Calculated properties

HSE06 hybrid DFT predicts that SrBaCs2Te2F2 (P4mm) (P = 4.5 GPa) has a lattice parameter a of 4.724 Å, a unit-cell edge length c of 10.43 Å, a mass density of 5.593 g/cm³, an average nearest-neighbor distance ⟨dNN⟩ of 2.995 Å, a min. Ba–1NN distance of 2.639 Å and a d_max from Ba to its first coordination shell of 2.639 Å.

DFT (PBEsol) gives Sn2CuTe3 (Immm) a calculated energy gap of 0.0 eV.